Calculated properties

compound & symmetry & system & method & remark & result \\
\hline
BaSr2Ti3O9 & P-3m1 & neutral O vacancy (site 1 of 2), 30-atom cell, from the pure elements & DFT (PBEsol) & - & ΔEf 5.33 eV \\
Zr3Fe2Ir (110) surface & P4/mmm & 4.5 Å slab & DFT (PBEsol) & - & near-Fermi-level density of states (DOS, window half-width ≈ 0.2 eV) 1.145 states/eV per atom; DOS spin polarization near EF -41.16 %; maximum atom-resolved spin moment 1.559 μ_B \\
Ca2Zn3Al (010) surface & Cm & 6.7 Å slab & DFT-LDA & - & work function 3.69 eV \\
RuCoCu2 & P4/mmm & Mn substitutional on Co (Mn_{Co}), site fraction 1/9 & HSE06 hybrid DFT & - & near-Fermi-level density of states (DOS, window half-width ≈ 0.4 eV) 0.471 states/eV per atom; DOS spin polarization near EF 3.64 %; net magnetic moment of the simulation cell (spin only) 22.57 μ_B; maximum atom-resolved spin moment 4.015 μ_B \\
Hf3SnN2 & P6_3/mmc & neutral Sn on the Hf site (Sn_{Hf}) (6-fold site), 36-atom host supercell & HSE06 hybrid DFT & - & near-Fermi-level density of states (DOS, window half-width ≈ 0.4 eV) 0.217 states/eV per atom \\
ferrous pseudobrookite (iron dititanate) & - & - & DFT (PBEsol) & - & maximum atom-resolved spin moment 3.420 μ_B \\
YRh7 & Fm-3m & Pd substitutional on Rh (Pd_{Rh}) (next to 12 Rh), site fraction 1/28 & DFT-LDA & - & near-Fermi-level density of states (DOS, window half-width ≈ 0.4 eV) 1.071 states/eV per atom \\
MgNi2Sb (110) surface & Fm-3m & 6.5 Å slab & r2SCAN meta-GGA & - & work function 4.25 eV \\
CaLaAgSe3 & Cmcm & neutral Se on the Ag site (Se_{Ag}), 36-atom host supercell & DD-RSH-CAM & - & net magnetic moment of the simulation cell (spin only) 1 μ_B; maximum atom-resolved spin moment 0.272 μ_B \\
AcHO2 (100) surface & P2_1 & 12.7 Å slab & MS2 & doubtful: it includes the strain energy of another functional's geometry & surface energy per unit area 0.53 J m⁻² \\
Zr & Fm-3m & - & r2SCAN+SOC & - & near-Fermi-level density of states (DOS, window half-width ≈ 0.4 eV) 1.410 states/eV per atom \\
In2Ga2BAs5 & Cm & neutral missing As atom (v_{As}) (site 5 of 5), 50-atom supercell, elemental reference states & HSE06 hybrid DFT & doubtful: it includes the strain energy of another functional's geometry & ΔEf 1.95 eV \\
Cd3Zn2S3Te2 & Cm & (010) surface, 4.2 Å film & vdW-DF2 & - & valence band maximum below the vacuum level 6.00 eV \\
SnGe7 & Pm & neutral Ge vacancy (site 11 of 14), 32-atom cell & r2SCAN meta-GGA & - & average outward breathing displacement of the defect's nearest neighbours -0.476 Å; maximum atomic displacement in the host lattice 1.807 Å \\
In5P3As2 (100) surface & C2 & 18.8 Å slab & r2SCAN meta-GGA & - & valence band maximum below the vacuum level 4.59 eV \\
HfZr3Se8 & R-3m & - & r2SCAN+D3(BJ) & - & conduction-band effective mass 0.42 m_0 \\
LiNbFeSn (110) surface & F-43m & 6.5 Å slab & r2SCAN meta-GGA & - & work function 3.46 eV \\
La6RhSn2 (10-10) surface & P-62m & 22.0 Å slab & HSE06 hybrid DFT & - & work function 2.41 eV \\
TiNb2SiGe5 & C2 & - & DFT (PBEsol) & - & E_form -0.51 eV per atom \\
NiO2 (nickel dioxide) & - & Cl substitutional on O (Cl_{O}) in a sheet, site fraction 1/24 & r2SCAN meta-GGA & doubtful & work function 7.06 eV \\
PtNi2Si4 & R-3m & (11-20) surface, 5.5 Å film & DFT-LDA & - & work function 5.01 eV \\
mitrofanovite Pt3Te4 & R-3m & Y substitutional on Pt (Y_{Pt}) (next to 6 Te), site fraction 1/21 & r2SCAN meta-GGA & - & near-Fermi-level density of states (DOS, window half-width ≈ 0.4 eV) 0.370 states/eV per atom \\
V3S2 & - & Ti substitutional on vanadium (Ti_{V}) (13-fold site) in a sheet, 6.67% Ti substitution & MS-PBEl & doubtful & work function 4.15 eV \\
La2Fe2GeSi & P4mm & - & r2SCAN+rVV10 & - & near-Fermi-level density of states (DOS, window half-width ≈ 0.4 eV) 0.810 states/eV per atom \\
ZrCoSi & P4/nmm & Al substitutional on Si (Al_{Si}), site fraction 1/8 & DFT-LDA & - & near-Fermi-level density of states (DOS, window half-width ≈ 0.4 eV) 0.748 states/eV per atom \\
Hf2VGe2 & P4/mbm & - & DFT (PBEsol) & - & elastic constant C33 245.7 GPa; elastic constant C44 128.0 GPa; ω_max(Γ) of the simulation cell 290.5 cm⁻¹; isotropic Poisson ratio (VRH) 0.241; polycrystalline longitudinal elastic wave velocity vl 5.161 km s⁻¹; transverse elastic wave velocity in the polycrystal 3.016 km s⁻¹ \\
NbCu2 & P6/mmm & (11-20) surface, 4.2 Å film & HSE06 hybrid DFT & - & calculated E_gap 0.00 eV \\
V3WAl2C2 (11-20) surface & P3m1 & 7.3 Å slab & r2SCAN meta-GGA & - & calculated E_gap 0.00 eV \\
CsLi2BiBr6 & R-3 & Ni substituting for Li, 1 in 6 & SOGGA & - & net magnetic moment of the simulation cell (spin only) 1 μ_B; maximum atom-resolved spin moment 0.932 μ_B \\
Hf3Cu4Si2 & P-62m & - & DFT (PBEsol) & - & E_form -0.54 eV per atom \\
Mn5Fe2Ni3 & Cmmm & (110) surface, 6.9 Å film & r2SCAN meta-GGA & doubtful: this method may have relaxed the cell to another structure than the given one & magnetization M 2.70 μ_B/atom \\
TiFe2Al5 (100) surface & I4/mmm & 5.9 Å slab & DFT (PBEsol) & - & magnetization M 0.55 μ_B/atom \\